With HSEsol, we obtain for Sn2Pt2S7Te (space group Cm) (shear strain of +3.6% between the [001] and [010] directions) a calculated bandgap energy of 1.06 eV.
Calculations on Sn3C3Pb2 (space group R3m) with HSE06 hybrid DFT yield a calculated bandgap energy of 0.00 eV.
With HSE06 hybrid DFT, we obtain for MgLa2Y (space group P4mm) ((001) biaxial strain, ε = +1.6%) a calculated bandgap energy of 0.00 eV.
Calculations on ZrCuNi3Ga (space group R3m) with DFT (PBEsol) yield a calculated bandgap energy of 0.00 eV.
With PBEsol+DMFT, we obtain for Mo2Sn3Pb (space group Fmm2) a calculated bandgap energy of 0.00 eV.
Calculations on Ti3N2 (space group R-3c) with HSE06 hybrid DFT yield a calculated bandgap energy of 0.00 eV.
With DFT (PBEsol), we obtain for Mo2Ru3Ni (space group P-6m2) (+6.75% shear strain between [11-20] and [1-100]) a calculated bandgap energy of 0.00 eV.
Calculations on LiZrPtGa (space group F-43m) ((001) biaxial strain, ε = +4.5%) with DD-PBE0 yield a calculated bandgap energy of 1.39 eV.
With HSE06 hybrid DFT, we obtain for Ba2CuNiGe6 (space group Amm2) (at 4 GPa) a calculated bandgap energy of 0.00 eV.
With DD-RSH-CAM, we obtain for β-tin nitride a calculated bandgap energy of 1.64 eV. Experiment gives Sn3N4 (γ, spinel, Fd-3m) a band gap of 1.55 eV.
Calculations on zinc-blende ZnO (+3% strain applied along the [001] axis) with DFT-LDA yield a calculated bandgap energy of 0.59 eV. When unstrained ZnO (zinc blende, F-43m) is measured, the band gap is 3.27 eV.
With HISS, we obtain for Mg3Sc4Zr (space group P4/mmm) a calculated bandgap energy of 0.00 eV.
With WC, we obtain for Hf2Bi (space group I4/mmm) a calculated bandgap energy of 0.00 eV.
Calculations on AlB2N2P (space group I-4m2) (5 GPa) with HSE06 hybrid DFT yield a calculated bandgap energy of 2.05 eV.
With HSE12s, we obtain for CaZnP (space group C2/m) (+2% uniaxial strain along [010]) a calculated bandgap energy of 1.07 eV.
With LAK, we obtain for Ti2MoPt (space group Fm-3m) (on the lattice of Hf2MoPt) a calculated bandgap energy of 0.00 eV.
With TASK, we obtain for Li3CeBi2 (space group P-3m1) (+1.5% (10-10) biaxial strain, out-of-plane dimension fixed) a calculated bandgap energy of 0.00 eV.
Calculations on Sn3C (space group P-3m1) with HSE06 hybrid DFT yield a calculated bandgap energy of 0.00 eV.
With r2SCAN meta-GGA, we obtain for YAlN2 (space group P3m1) (+1.5% uniaxial strain along [1-100]) a calculated bandgap energy of 2.22 eV.
With GW (G0W0 from r²SCAN), we obtain for Al6PAs5 (space group P-4m2) (4 GPa) a calculated bandgap energy of 2.11 eV.
Calculations on Ca8N2P2TeSe (space group Amm2) with HSE06 hybrid DFT yield a calculated bandgap energy of 1.62 eV.
Calculations on Ti2SiGe (space group Pm) with DFT (PBEsol) yield a calculated bandgap energy of 0.00 eV.
With r²SCAN+SOC, we obtain for Ba2VO4 (space group I4/mmm) (remark: doubtful: the gap is so narrow that the bands may be crossed or inverted) a calculated bandgap energy of 0.04 eV.
With HSE06 hybrid DFT, we obtain for CaZn2Al2 (space group P4/mmm) a calculated bandgap energy of 0.00 eV.